Simulation summary

## cyclo[CH(SiH3)CHCHCHCH]* -> (Cp)* + SiH3* on Si-terminated TaSi2(10-12)
harmonic transition-state theory on r2SCAN+rVV10//rev-vdW-DF2 results
remark: the same calculation in rev-vdW-DF2 missed its lab check on barriers; an adsorbed state has a lower form, perhaps behind a barrier
log10 of the forward rate coefficient in s⁻¹ at 200 °C: 10.1
log10 of the forward rate coefficient in s⁻¹ at 300 °C: 10.6
log10 of the forward rate coefficient in s⁻¹ at 400 °C: 11.0

## Rh (fcc) sigma-3 (112)[1-10] symmetric tilt grain boundary containing Mg, one solute per 0.71 nm² of boundary area
r2SCAN results
remark: only its sign was checked against measurements
Δ(2γ_int) per solute atom in the Rice-Wang model, solute at its most stable site on either fracture surface (negative = embrittling): -0.76 eV
areal change in separation energy caused by the solute, for the most favorable site on either fracture surface: -0.17 J m-2

## hydroxyl-terminated hexagonal La2O3(0001) with a surface OH density of 10.0 nm⁻², surface O atom (bonded to H and 3 La; 0.2 Å below the adsorbate-free surface's top heavy atom) beside the adsorbed product of the step O-H* + MoO2Cl2 → O-MoO2Cl* + HCl, areal coverage of 0.83 per square nanometer
PBEsol ΔSCF on r2SCAN+rVV10 geometries results
remark: its lab check passed, but had no case like this; one of several forms of this termination; the surface is metastable, as it has a lower form; the substrate's O line converged slowly; the product may have lower forms; a little less sure, as it converged slowly
O 1s CLS relative to the substrate component: 2.02 eV

## otherwise clean Si(001)-(2×1) surface, reaction SiH2* → SiH* + H* (decomposition of an adsorbed fragment; the group's H moves to a surface Si atom that is two bonds from its site) bridging the two atoms of one dimer (Ge and Ge), surface supercell of 2.36 nm²
RPBE//r2SCAN+rVV10 results
remark: not checked against measurements; the path was followed in a higher electronic state
reaction energy (negative = exothermic): 0.08 eV

## N_O defect in a-In-Ga-Zn-O with a cation ratio of In:Ga:Zn = 4:2:3, EF = EC, μ = ½E(N2) and ½E(O2), site with original d(O–Ga) = 1.80 Å, d(O–Zn) = 1.89 Å, d(O–In) = 2.14 Å
r2SCAN results
remark: a learned potential made the glass; not checked against measurements, and a related check on crystals missed; a single hole may be bound too weakly; one site in one model
formation energy in charge state 0: 4.75 eV

## amorphous InGaZnO4 of low density (5.53 g/cm³), Ga atom (neighbours O at 1.80, 1.81, 1.83 and 1.93 Å; nearest metal Ga at 2.85 Å; 1.8 Å from the defect) at an O vacancy (charge +2; the missing O was bonded to 2 Ga and 1 Zn; nearest metals Ga at 1.8 Å, Zn at 2.0 Å, Ga at 2.1 Å, Ga at 3.3 Å and Ga at 3.7 Å)
HSE06 ΔSCF on r2SCAN geometries results
remark: not checked against measurements; a learned potential made the glass; without the cell's charged background, about 0.2 eV higher per unit of positive charge
core-electron binding energy shift ΔCEBE of Ga 2p from the Ga mean in the defect-free film: 0.22 eV

## a-HfO2 (6.7 OH/nm²), reaction O-H* + B2H6 → O-B2H5* + H2, supercell area of 1.19 nm²
r2SCAN+rVV10 results
remark: this method missed its lab check on barriers; a lower path may exist; one patch of a glass that a learned potential made; other bonds change too
ETS − EIS, with the adsorbed state as initial state (IS): 0.77 eV
transition-state energy relative to the separated reactants: 0.21 eV
largest barrier from a minimum on the path itself: 1.12 eV

## amorphous In-Ga-Zn oxide (In:Ga:Zn = 2:1:1), Ga atom (with a share of the trapped electrons; neighbours O at 1.84, 1.86 and 1.94 Å; nearest metal Ga at 2.47 Å; 2.68 Å from the defect) at an O vacancy holding one H (charge -1; as H on metal; the missing O was bonded to 1 In, 1 Ga and 2 Zn; nearest metals In at 1.8 Å, Zn at 2.0 Å, Zn at 2.3 Å, Ga at 2.7 Å and Ga at 3.5 Å)
HSE06 on r2SCAN geometries results
remark: such values missed their lab check; a learned potential made the glass; it may ionize in a larger cell; metals trap two of the electrons, and in HSE06 such forms are almost never as stable as charge +1
⁷¹Ga quadrupole coupling constant (C_Q): 25.1 MHz
ηQ: 0.38

## diamond cubic Si in Fd-3m, N on Si's site next to Se on Si's site, charge +1, atom: Se with 3 Si at 2.42 Å, part of the defect
r2SCAN ΔSCF results
remark: such values missed their lab check, which had only other elements; one k-point can split like atoms by about 0.3 eV
initial-state Se 3d binding-energy shift with respect to the Se_Si defect with charge 0: 0.09 eV

## the aqueous cleavage of the Si-P bond of SiH2(OH)-PH2 (a cluster model of phosphorus-doped silicon) by HF, 3 further explicit waters, etchant at 1 mol/L, associative path
ωB97M-V/SMD//B3LYP-D4 results
remark: this method missed its lab check; the change with temperature is unreliable
ΔG‡(80 °C, largest rise from reactants or any earlier minimum): 64.4 kJ/mol
base-10 logarithm of the per-bond Eyring rate in s⁻¹ at 80 °C and an etchant concentration of 1 mol L⁻¹: 3.3

## amorphous SiO2 with a surface OH density of 4.1 nm⁻², band of the Si-O stretch of OH bonded to Si (mixed with the motion of the slab's own bonds; bend of OH bonded to Si; 6 modes per cell) at the reacting site before the step O-H* + O-MoCl4* → (O)2MoCl3* + HCl (earlier: MoCl5 binds at O-H and loses Cl as HCl), simulation cell of 1.5 nm²
r2SCAN+rVV10 results
remark: one small patch, and a learned potential made the glass
d_avg of the bonds involved in the stretching mode: 1.615 Å
Cartesian IFC between the bonded atoms in the bond direction: 28.6 eV/Å²
relative contribution of the named vibration to the band: 44 %

## the gas-phase reaction ZnH(iBu) → ZnH + iBu
a collision-limit estimate on PBE0-D3(BJ) results
remark: not checked against measurements
upper-limit estimate of log10(k∞ / s⁻¹) at T = 200 °C: -12.0
upper-limit estimate of log10(k∞ / s⁻¹) at T = 300 °C: -6.6
upper-limit estimate of log10(k∞ / s⁻¹) at T = 400 °C: -2.9

## a-InGaZnO (In:Ga:Zn = 2:3:1), Ga atom (bonded to 4 O at 1.82 to 1.88 Å) (the higher in coupling of 2 such), non-defective cell, melt-quench realization 1
r2SCAN results
remark: such values missed their lab check; a learned potential made the glass; the sign means little, as η is near 1
⁷¹Ga quadrupole coupling constant (C_Q): 14.7 MHz
ηQ: 0.99

## hydroxylated m-ZrO2(-111) slab carrying 4.5 bridging OH per nm², tetrakis(dimethylamido)hafnium adsorbed on a full inhibitor layer of acetic acid (bound by AcOH + OH* → C2H3O2* + H2O; 4.5 per nm²), less one molecule per cell,, supercell area of 1.33 nm²
r2SCAN+rVV10 results
remark: not checked against measurements
adsorption energy for molecular (undissociated) adsorption, negative if favorable: -1.09 eV

## gas-phase reaction ZnH(iBu) → ZnH2 + Me2C=CH2
transition-state theory on CCSD(T)//PBE0-D3(BJ) results
remark: not checked against measurements
log10 of the first-order rate coefficient at the high-pressure limit, in s⁻¹, at 200 °C: -5.8
log10 of the first-order rate coefficient at the high-pressure limit, in s⁻¹, at 300 °C: -2.4
log10 of the first-order rate coefficient at the high-pressure limit, in s⁻¹, at 400 °C: 0.0

## an isolated pair of neutral He and Cs atoms, lowest electronic state found, head-on collision, by centre-of-mass energy
scalar-relativistic ωB97M-V results
remark: not checked against measurements
distance of closest approach r0 at E = 1 eV: 2.099 Å
distance of closest approach r0 at E = 3 eV: 1.765 Å
distance of closest approach r0 at E = 10 eV: 1.384 Å
distance of closest approach r0 at E = 30 eV: 1.031 Å
distance of closest approach r0 at E = 100 eV: 0.720 Å
distance of closest approach r0 at E = 300 eV: 0.4879 Å

## one Ti atom filling a single Ni vacancy 0.7 Å beneath the Si-terminated (111) facet of NiSi2
rev-vdW-DF2 results
remark: this method missed its lab check on pure metals; reference state: a whole plane shifted sideways, so it may depend on the slab's size
segregation energy ΔE_seg referenced to a like site 3.8 Å beneath the surface (negative values favour this site): -0.76 eV

## amorphous In-Ga-O with In:Ga = 3:1, O atom (bonded to 3 In; 2.76 Å from the defect) at an O vacancy holding one H (charge +1; as H on metal; the missing O was bonded to 3 In; nearest metals In at 2.0 Å, In at 2.1 Å, In at 2.2 Å, In at 3.7 Å and In at 3.7 Å)
HSE06 on r2SCAN geometries results
remark: such values missed their lab check; a learned potential made the glass
¹⁷O QCC (C_Q): 6.48 MHz

## oxygen vacancy (V_O) close to the interface between amorphous Al2O3 and amorphous InGaZnO4, within a-Al2O3, 5.1 Å beyond interface 1, first shell of 4 Al
HSE06 results
remark: one site in one model; one charge is only metastable; this method missed its lab check; includes rebonding
unrelaxed trap level (0 → +1, initial-state geometry) above the valence band top of amorphous InGaZnO4: 1.58 eV
Franck-Condon relaxation energy in charge state +1 after the vertical transition from 0: 1.74 eV
mass-weighted atomic displacement on charge capture or emission, ΔQ (+1/0): 4.1 amu^½ Å

## a-HfO2-coated a-In3GaZn2O8, model's 2 O atoms bonded to three Hf and one In in the amorphous HfO2 in a stack
PBEsol on HSE06 geometries results
remark: atoms' shifts narrowly missed their lab check; one small model of the interface; includes this model's interface dipole
average O 1s binding-energy shift in the initial-state approximation, referenced to the mean of the oxygen atoms inside the amorphous In3GaZn2O8: 0.33 eV
lowest initial-state contribution to the oxygen 1s chemical shift from the mean peak position inside the amorphous In3GaZn2O8: 0.25 eV
maximum initial-state O 1s binding energy minus the corresponding average inside the amorphous In3GaZn2O8: 0.40 eV

## gas-phase dissociative ionization e⁻ + Bi(NMe2)2 → Bi(NMe2)⁺ + NMe2 + 2 e⁻
CCSD(T)//ωB97X-D3(BJ) results
remark: not checked against measurements; spin-contaminated
thermodynamic threshold energy at 0 K: 8.25 eV

## HF-induced splitting of Si(OH)2F-OSi(OH)3 (SiO2 model cluster) at its Si–O bond with H3O⁺ as co-reactant under aqueous conditions, 3 more waters included explicitly, 1 mol dm⁻³ etchant with its components already associated, proceeds associatively
DLPNO-CCSD(T)/CBS//B3LYP-D4 plus ωB97M-V/SMD solvation results
remark: this method missed its lab check; the change with temperature is unreliable
log10 k (Eyring, per bond, k in s⁻¹, 80 °C, 1 M preassociated etchant): 4.0

## β-Si3N4 in P6_3/m, Mg-H pair (Mg_Si–H_i), charge 0, spin 1/2, about Cs symmetry, nucleus: N with 3 Si at 1.74 to 1.77 Å, 2.83 Å from the atom with the most spin, mean of 2 alike
r2SCAN on HSE06 geometries results
e²Qq/h (¹⁴N): -1.37 MHz
net spin within the atom's Voronoi cell: 0.099 electrons

## hydrogenated a-SiC containing 42 atom % H (Si40C44H60 supercell), reaction Si-CH3 + HCl → Si-Cl + CH4 of one molecule with one Si-CH3 bond, at one 1.89 Å bond picked as typical, with the attacked Si bonded to 3 C and 1 Si, and the leaving C to 3 H and 1 Si at angles of 107°, 107° and 119° to the bond, in the product
r2SCAN+rVV10 results
remark: the glass is a bond-switching model
internuclear distance r between the attacked silicon and the chlorine of the attacking molecule: 2.11 Å

## gas-phase dissociation GeEt3Cl → GeEt2Cl + C2H5
r2SCAN-D4//ωB97X-D3(BJ) results
remark: not checked against measurements
D_0: 2.93 eV

## gas-phase reaction Hf(NiPr2)(OMe)3 → Hf(OMe)3 + NiPr2
PBE0-D3(BJ) results
remark: not checked against measurements
BDE_298: 357.7 kJ/mol
ΔS_rxn at 298 K and 1 bar: 228 J/(mol K)

## CCHCHCC surface species on a RuAl(100) slab with aluminum termination
RPBE//rev-vdW-DF2 results
remark: the same calculation in rev-vdW-DF2 missed its lab check
ΔEf [CH4(g)/H2(g) reference]: 9.01 eV

## amorphous AlF3, top Al atom (originally bonded to 5 F) carrying 3 I (the surface has 3 F fewer), cell area 1.39 nm²
r2SCAN+rVV10 results
remark: a state may be metastable; one site of one small amorphous model
net Bader charge on the Al atom: 2.33 e
Σq_Bader over the ligands: -2.10 e
Al atom outward displacement: 1.19 Å
shortest bond distance from the Al atom to the surface: 1.74 Å
number of remaining Al–surface bonds: 1

## the aqueous cleavage of the Si-C bond of Si(OSiH3)3-CH3 (a cluster model of a low-k organosilicate) by HF, 3 further explicit waters, etchant at 1 mol/L, direct path with no adduct
r2SCAN-D4/SMD//B3LYP-D4 results
remark: this method missed its lab check; the change with temperature is unreliable
base-10 logarithm of the per-bond Eyring rate in s⁻¹ at 80 °C and an etchant concentration of 1 mol L⁻¹: -12.2

## one Mo atom on free-standing graphene with a divacancy whose 4 rim atoms each carry one H, at the transition state for passing through
r2SCAN+rVV10 results
E_def(sheet): 4.22 eV

## GeCl4 adsorbed on bare Mo(110), coverage 0.89 per nm², reacted: split into Ge (on Mo) and 4 × Cl (on Mo), 4 Ge-Cl bonds opened
r2SCAN+rVV10 results
remark: this method missed its lab check
reactive chemisorption energy, gas-phase reference (negative = exothermic): -8.81 eV

## HI over a complete fcc-hollow H adlayer on Ru(0001), not dissociated, surface concentration 0.99E14 cm-2
r2SCAN+rVV10 results
deformation energy of the surface: 0.00 eV
adsorbate deformation energy: 0.00 eV
interaction term of the adsorption energy, with adsorbate and surface in their deformed geometries: -0.26 eV
nonlocal dispersion contribution to the adsorption energy: -0.18 eV
zero-point energy change upon adsorption (ΔZPE): 0.02 eV
harmonic wavenumber of the highest-frequency adsorbate mode: 2270 cm^-1